Simulation summary

According to r2SCAN, CuFeY₂C in #123 has a Vzz(Y) of -18.1 ×10²¹ V/m², an EFG asymmetry (Y) of 0.20, a Vzz(Fe) of -13.9 ×10²¹ V/m², an EFG asymmetry (Fe) of 0.00, a Vzz(Cu) of -0.16 ×10²¹ V/m² and an EFG asymmetry (Cu) of 0.00.
According to r²SCAN shifted to the HSE06 gap, ordered Hg₀.₂Cd₀.₈F₂ in #166 has a direct absorption edge (α = 1 μm⁻¹) of 4.88 eV, a calculated absorption edge offset above Eg of 0.79 eV, a direct absorption edge (α = 10 μm⁻¹) of 5.67 eV, a direct contribution to the absorption coefficient at 589 nm of 0.00 per μm and an ideal PCE at 0.5 μm absorber thickness (direct transitions only) of 0.0 %.